Compound	Case	Method	Remark	Result
ZnSe (F-43m) with 6.25% of the Zn atoms replaced by Al (1.4×10²¹ cm⁻³)	neutral dopants on a regular lattice, r2SCAN cell of the dopant-free crystal, SOC off	TASK on r2SCAN geometries	not checked against measurements	shift of the valence band maximum on doping, referenced to the host atomic cores -0.133 eV; spectral weight retained by the valence band edge 95 %; Al character at the top of the valence band 0.2 %; ΔE_CBM (doped minus undoped, host cores aligned) -0.133 eV; band-unfolding weight of the CBM state 100 %; CBM weight on Al 2.8 %
Mg-doped GaAlAs2 (P-4m2, 6.25% of Ga sites substituted, 6.8×10²⁰ cm⁻³)	ordered alloy supercell, periodic charge-neutral doping, pristine r2SCAN lattice constants, SOC not included	r2SCAN	not checked against measurements	shift of the valence band maximum on doping, referenced to the host atomic cores 0.053 eV; spectral weight retained by the valence band edge 97 %; Mg character at the top of the valence band 0.5 %; ΔE_CBM (doped minus undoped, host cores aligned) 0.072 eV; band-unfolding weight of the CBM state 84 %; CBM weight on Mg 0.1 %
heavily doped Ge (Fd-3m) with Mg substituting for 1.56% of the host atoms (6.8×10²⁰ cm⁻³)	periodic charge-neutral doping, pristine r2SCAN lattice constants, SOC not included, using the L-valley conduction band edge	r2SCAN	not checked against measurements	shift of the valence band maximum on doping, referenced to the host atomic cores 0.204 eV; spectral weight retained by the valence band edge 84 %; Mg character at the top of the valence band 1.3 %; ΔE_CBM (doped minus undoped, host cores aligned) 0.077 eV; band-unfolding weight of the CBM state 90 %; CBM weight on Mg 0.2 %
Ti-doped InGaZnO4 (R3m, 4% of In sites, 4.9×10²⁰ cm⁻³)	crystal with separate Ga and Zn layers, neutral dopants in a periodic supercell, undoped r2SCAN lattice parameters, without SOC	TASK on r2SCAN geometries	not checked against measurements; dopant states pin the Fermi level, so the carrier count is an estimate	shift of the valence band maximum on doping, referenced to the host atomic cores 0.000 eV; spectral weight retained by the valence band edge 99 %; Ti character at the top of the valence band 0.0 %; ΔE_CBM (doped minus undoped, host cores aligned) 0.003 eV; band-unfolding weight of the CBM state 99 %; CBM weight on Ti 0.7 %
InP (F-43m) with 6.25% of the In atoms replaced by Sc (1.2×10²¹ cm⁻³)	ordered neutral dopants, r2SCAN+rVV10 lattice parameters of the pristine host, spin-orbit coupling neglected	TASK on r2SCAN geometries	not checked against measurements	shift of the valence band maximum on doping, referenced to the host atomic cores -0.140 eV; spectral weight retained by the valence band edge 91 %; Sc character at the top of the valence band 4.5 %; ΔE_CBM (doped minus undoped, host cores aligned) 0.150 eV; band-unfolding weight of the CBM state 93 %; CBM weight on Sc 0.4 %
In:MgZnO2 (Pmc2₁) at [In] = 6.6×10²⁰ cm⁻³, i.e. 3.12% of the Zn sites	ordered alloy supercell, periodic charge-neutral doping, pristine r2SCAN lattice constants, SOC not included	LAK on r2SCAN geometries	not checked against measurements	shift of the valence band maximum on doping, referenced to the host atomic cores -0.017 eV; spectral weight retained by the valence band edge 96 %; In character at the top of the valence band 0.0 %; ΔE_CBM (doped minus undoped, host cores aligned) -0.136 eV; band-unfolding weight of the CBM state 96 %; CBM weight on In 8.3 %
Zn2SnO4 (P4122) with Ge on 3.12% of the Zn sites (7.7×10²⁰ cm⁻³)	periodic array of neutral dopants, site beside 6 O, at the undoped r2SCAN lattice, site symmetry 2, no spin-orbit coupling	r2SCAN	not checked against measurements; another form is close in energy, and other methods may prefer it	shift of the valence band maximum on doping, referenced to the host atomic cores -0.029 eV; spectral weight retained by the valence band edge 90 %; Ge character at the top of the valence band 0.0 %; ΔE_CBM (doped minus undoped, host cores aligned) -0.165 eV; band-unfolding weight of the CBM state 97 %; CBM weight on Ge 2.4 %
AlN:Bi (P63mc, [Bi] = 1.3×10²¹ cm⁻³, 2.78% of N sites)	neutral dopants on a regular lattice, r2SCAN cell of the dopant-free crystal, SOC off	r2SCAN	not checked against measurements	shift of the valence band maximum on doping, referenced to the host atomic cores -0.163 eV; spectral weight retained by the valence band edge 85 %; Bi character at the top of the valence band 1.2 %; ΔE_CBM (doped minus undoped, host cores aligned) -0.112 eV; band-unfolding weight of the CBM state 84 %; CBM weight on Bi 0.8 %
2H-phase MoTe2 (P63/mmc) with 12.5% substitution of Re for Mo (dopant density 1.6×10²¹ cm⁻³)	3D bulk layered phase, charge-neutral ordered dopants, undoped r2SCAN+rVV10 cell, mm2 dopant site, no spin-orbit	LAK on r2SCAN+rVV10 geometries	not checked against measurements; another form is close in energy, and other methods may prefer it	shift of the valence band maximum on doping, referenced to the host atomic cores -0.075 eV; spectral weight retained by the valence band edge 95 %; Re character at the top of the valence band 6.7 %; VBM exchange splitting ΔEex (minority − majority) 0.102 eV; ΔE_CBM (doped minus undoped, host cores aligned) -0.095 eV; band-unfolding weight of the CBM state 53 %
cubic SrTiO3 (Pm-3m) with F on 2.08% of the O sites (1.0×10²¹ cm⁻³)	periodic array of neutral dopants, at the undoped r2SCAN lattice, no spin-orbit coupling	TASK on r2SCAN geometries	not checked against measurements; forms that distort the whole host were lower	shift of the valence band maximum on doping, referenced to the host atomic cores -0.063 eV; spectral weight retained by the valence band edge 97 %; F character at the top of the valence band 0.1 %; ΔE_CBM (doped minus undoped, host cores aligned) 0.087 eV; band-unfolding weight of the CBM state 99 %; CBM weight on F 0.0 %
heavily doped SiGe (F-43m) with 3.12% substitution of Ge by S ([S] = 7.3×10²⁰ cm⁻³)	ordered alloy, periodic dopants (q = 0, site sym. -43m), undoped r2SCAN cell, w/o SOC	LAK on r2SCAN geometries	not checked against measurements; another form is close in energy, and other methods may prefer it; its carriers are neither clearly free nor bound	shift of the valence band maximum on doping, referenced to the host atomic cores -0.099 eV; spectral weight retained by the valence band edge 96 %; S character at the top of the valence band 1.4 %
Si (Fd-3m) with O on 0.781% of the Si sites (3.9×10²⁰ cm⁻³)	periodic array of neutral dopants, at the undoped r2SCAN lattice, site symmetry mm2, no spin-orbit coupling	LAK on r2SCAN geometries	not checked against measurements	shift of the valence band maximum on doping, referenced to the host atomic cores -0.033 eV; spectral weight retained by the valence band edge 91 %; O character at the top of the valence band 0.6 %; ΔE_CBM (doped minus undoped, host cores aligned) -0.002 eV; band-unfolding weight of the CBM state 90 %; CBM weight on O 0.8 %
heavily doped GaP (F-43m) with 1.56% substitution of Ga by Be ([Be] = 3.9×10²⁰ cm⁻³)	neutral dopants on a regular lattice, r2SCAN cell of the dopant-free crystal, SOC off	TASK on r2SCAN geometries	not checked against measurements	shift of the valence band maximum on doping, referenced to the host atomic cores 0.040 eV; spectral weight retained by the valence band edge 99 %; Be character at the top of the valence band 0.4 %; ΔE_CBM (doped minus undoped, host cores aligned) 0.030 eV; band-unfolding weight of the CBM state 99 %; CBM weight on Be 0.2 %
heavily Y-doped ZnO (P6₃mc) at a doping level of 5.9×10²⁰ cm⁻³ (1.39% of Zn replaced)	neutral dopants on a regular lattice, r2SCAN cell of the dopant-free crystal, SOC off	r2SCAN	not checked against measurements	shift of the valence band maximum on doping, referenced to the host atomic cores -0.015 eV; spectral weight retained by the valence band edge 96 %; Y character at the top of the valence band 0.0 %; ΔE_CBM (doped minus undoped, host cores aligned) 0.008 eV; band-unfolding weight of the CBM state 98 %; CBM weight on Y 0.9 %
Ce-doped Zn2SnO4 (P4122) with 6.25% of the Sn sites substituted (7.7×10²⁰ cm⁻³)	neutral dopants on a regular lattice, r2SCAN cell of the dopant-free crystal, SOC off	LAK on r2SCAN geometries	not checked against measurements	shift of the valence band maximum on doping, referenced to the host atomic cores 0.002 eV; spectral weight retained by the valence band edge 98 %; Ce character at the top of the valence band 0.6 %; ΔE_CBM (doped minus undoped, host cores aligned) 0.100 eV; band-unfolding weight of the CBM state 94 %; CBM weight on Ce 0.8 %
MoS2 (2H polytype, P63/mmc) containing 7.7×10²⁰ Zr atoms per cm³ on 4.17% of its Mo lattice sites	neutral dopants periodically arranged in the layered bulk, cell fixed to the undoped r2SCAN+rVV10 one, spin-orbit interaction omitted	r2SCAN on r2SCAN+rVV10 geometries	not checked against measurements; its carriers just fill a band of the ordered array, and might be free in a random alloy	shift of the valence band maximum on doping, referenced to the host atomic cores 0.119 eV; spectral weight retained by the valence band edge 88 %; Zr character at the top of the valence band 2.7 %; ΔE_CBM (doped minus undoped, host cores aligned) 0.039 eV; band-unfolding weight of the CBM state 94 %; CBM weight on Zr 0.3 %
W-doped InGaZnO4 (R3m, 6.25% of Zn sites, 7.7×10²⁰ cm⁻³)	Ga, Zn in separate layers, ordered array of neutral dopants, undoped-host r2SCAN cell, site point group 3m, SOC off	r2SCAN	not checked against measurements	shift of the valence band maximum on doping, referenced to the host atomic cores -0.083 eV; spectral weight retained by the valence band edge 77 %; W character at the top of the valence band 0.2 %; VBM exchange splitting ΔEex (minority − majority) 0.002 eV; ΔE_CBM (doped minus undoped, host cores aligned) -0.050 eV; band-unfolding weight of the CBM state 99 %
2H-phase MoS2 (P63/mmc) with 12.5% substitution of Zr for Mo (dopant density 2.3×10²¹ cm⁻³)	neutral dopants periodically arranged in the layered bulk, cell fixed to the undoped r2SCAN+rVV10 one, spin-orbit interaction omitted	r2SCAN on r2SCAN+rVV10 geometries	not checked against measurements	shift of the valence band maximum on doping, referenced to the host atomic cores 0.322 eV; spectral weight retained by the valence band edge 82 %; Zr character at the top of the valence band 7.1 %; ΔE_CBM (doped minus undoped, host cores aligned) 0.116 eV; band-unfolding weight of the CBM state 86 %; CBM weight on Zr 0.9 %
ZnSe (F-43m) with I on 3.12% of the Se sites (6.9×10²⁰ cm⁻³)	periodic array of neutral dopants, at the undoped r2SCAN lattice, no spin-orbit coupling	TASK on r2SCAN geometries	not checked against measurements	shift of the valence band maximum on doping, referenced to the host atomic cores -0.053 eV; spectral weight retained by the valence band edge 98 %; I character at the top of the valence band 1.4 %; ΔE_CBM (doped minus undoped, host cores aligned) -0.065 eV; band-unfolding weight of the CBM state 98 %; CBM weight on I 0.8 %
heavily doped AlSb (F-43m) with 1.56% substitution of Sb by O ([O] = 2.7×10²⁰ cm⁻³)	neutral dopant array, unrelaxed cell (undoped r2SCAN+rVV10 lattice), site symmetry 3m, SOC off	LAK on r2SCAN geometries	not checked against measurements	shift of the valence band maximum on doping, referenced to the host atomic cores -0.020 eV; spectral weight retained by the valence band edge 79 %; O character at the top of the valence band 0.4 %; VBM exchange splitting ΔEex (minority − majority) 0.017 eV; ΔE_CBM (doped minus undoped, host cores aligned) 0.012 eV; band-unfolding weight of the CBM state 88 %
O-doped 4H-SiC (P6₃mc, 1.3×10²¹ cm⁻³, 2.78% of C sites substituted)	periodically repeated neutral dopants, k site coordinated by 4 Si, r2SCAN lattice constants of the pristine host, site symmetry m, no SOC	r2SCAN	not checked against measurements; another form is close in energy, and other methods may prefer it	shift of the valence band maximum on doping, referenced to the host atomic cores -0.077 eV; spectral weight retained by the valence band edge 91 %; O character at the top of the valence band 1.1 %; ΔE_CBM (doped minus undoped, host cores aligned) -0.012 eV; band-unfolding weight of the CBM state 92 %; CBM weight on O 1.1 %
SiGe (F-43m) with 6.25% of the Si atoms replaced by V (1.5×10²¹ cm⁻³)	ordered alloy supercell, periodic charge-neutral doping, pristine r2SCAN lattice constants, SOC not included	TASK on r2SCAN geometries	not checked against measurements	shift of the valence band maximum on doping, referenced to the host atomic cores -0.132 eV; spectral weight retained by the valence band edge 75 %; V character at the top of the valence band 17 %; VBM exchange splitting ΔEex (minority − majority) 0.433 eV
AlN (P63mc) with Ge on 6.25% of the Al sites (3.0×10²¹ cm⁻³)	periodic array of neutral dopants, at the undoped r2SCAN lattice, no spin-orbit coupling	r2SCAN	not checked against measurements; its carriers are neither clearly free nor bound	shift of the valence band maximum on doping, referenced to the host atomic cores -0.064 eV; spectral weight retained by the valence band edge 98 %; Ge character at the top of the valence band 0.9 %
heavily doped BP (F-43m) with 1.56% substitution of B by Be ([Be] = 6.7×10²⁰ cm⁻³)	neutral dopants on a regular lattice, r2SCAN cell of the dopant-free crystal, SOC off	HSE06 on r2SCAN geometries	not checked against measurements	shift of the valence band maximum on doping, referenced to the host atomic cores 0.135 eV; spectral weight retained by the valence band edge 93 %; Be character at the top of the valence band 2.2 %; ΔE_CBM (doped minus undoped, host cores aligned) 0.044 eV; band-unfolding weight of the CBM state 99 %; CBM weight on Be 0.4 %
AlSb (F-43m) with 6.25% of the Sb atoms replaced by Se (1.1×10²¹ cm⁻³)	ordered neutral dopants, r2SCAN+rVV10 lattice parameters of the pristine host, spin-orbit coupling neglected	HSE06 on r2SCAN geometries	not checked against measurements; its carriers are neither clearly free nor bound	shift of the valence band maximum on doping, referenced to the host atomic cores -0.104 eV; spectral weight retained by the valence band edge 93 %; Se character at the top of the valence band 1.5 %
Zn2SnO4 (P4122) with Si on 12.5% of the Sn sites (1.5×10²¹ cm⁻³)	periodic array of neutral dopants, at the undoped r2SCAN lattice, no spin-orbit coupling	r2SCAN	not checked against measurements	shift of the valence band maximum on doping, referenced to the host atomic cores 0.028 eV; spectral weight retained by the valence band edge 95 %; Si character at the top of the valence band 0.0 %; ΔE_CBM (doped minus undoped, host cores aligned) 0.027 eV; band-unfolding weight of the CBM state 99 %; CBM weight on Si 1.3 %
4H-SiC (P63mc) with O on 6.25% of the C sites (3.0×10²¹ cm⁻³)	periodic array of neutral dopants, site beside 4 Si (hexagonal), at the undoped r2SCAN lattice, site symmetry m, no spin-orbit coupling	HSE06 on r2SCAN geometries	not checked against measurements; the structure may be peculiar to so small a cell; another form is close in energy, and other methods may prefer it	shift of the valence band maximum on doping, referenced to the host atomic cores -0.197 eV; spectral weight retained by the valence band edge 82 %; O character at the top of the valence band 0.9 %
Cl-doped rutile GeO2 (P42/mnm) with 1.04% of the O sites substituted (7.5×10²⁰ cm⁻³)	neutral dopants on a regular lattice, r2SCAN cell of the dopant-free crystal, SOC off	LAK on r2SCAN geometries	not checked against measurements	shift of the valence band maximum on doping, referenced to the host atomic cores -0.016 eV; spectral weight retained by the valence band edge 98 %; Cl character at the top of the valence band 0.6 %; ΔE_CBM (doped minus undoped, host cores aligned) -0.021 eV; band-unfolding weight of the CBM state 99 %; CBM weight on Cl 0.7 %
heavily doped InP (F-43m) with 3.12% substitution of In by Ca ([Ca] = 6.1×10²⁰ cm⁻³)	ordered neutral dopants, r2SCAN+rVV10 lattice parameters of the pristine host, spin-orbit coupling neglected	LAK on r2SCAN geometries	not checked against measurements	shift of the valence band maximum on doping, referenced to the host atomic cores 0.029 eV; spectral weight retained by the valence band edge 96 %; Ca character at the top of the valence band 1.7 %; ΔE_CBM (doped minus undoped, host cores aligned) 0.077 eV; band-unfolding weight of the CBM state 94 %; CBM weight on Ca 0.1 %
R3m γ-InSe with 2% Cd_In (Cd concentration 3.4×10²⁰ cm⁻³)	3D bulk layered phase, charge-neutral ordered dopants, site bonded to 3 Se and 1 In, upper half of its layer along z, undoped r2SCAN+rVV10 cell, 3m dopant site, no spin-orbit	r2SCAN on r2SCAN+rVV10 geometries	not checked against measurements; another form is close in energy, and other methods may prefer it	shift of the valence band maximum on doping, referenced to the host atomic cores 0.049 eV; spectral weight retained by the valence band edge 97 %; Cd character at the top of the valence band 1.3 %; ΔE_CBM (doped minus undoped, host cores aligned) 0.040 eV; band-unfolding weight of the CBM state 99 %; CBM weight on Cd 0.5 %
2H-MoSe2 (P63/mmc) with Sb on 2.08% of the Se sites (6.7×10²⁰ cm⁻³)	bulk layered crystal, periodic array of neutral dopants, at the undoped r2SCAN+rVV10 lattice, no spin-orbit coupling	r2SCAN on r2SCAN+rVV10 geometries	not checked against measurements	shift of the valence band maximum on doping, referenced to the host atomic cores 0.064 eV; spectral weight retained by the valence band edge 96 %; Sb character at the top of the valence band 3.2 %; ΔE_CBM (doped minus undoped, host cores aligned) 0.019 eV; band-unfolding weight of the CBM state 98 %; CBM weight on Sb 0.4 %
rutile GeO2 (P42/mnm) with Ti on 6.25% of the Ge sites (2.2×10²¹ cm⁻³)	periodic array of neutral dopants, at the undoped r2SCAN lattice, no spin-orbit coupling	TASK on r2SCAN geometries	not checked against measurements	shift of the valence band maximum on doping, referenced to the host atomic cores -0.013 eV; spectral weight retained by the valence band edge 100 %; Ti character at the top of the valence band 0.1 %; ΔE_CBM (doped minus undoped, host cores aligned) 0.266 eV; band-unfolding weight of the CBM state 91 %; CBM weight on Ti 1.0 %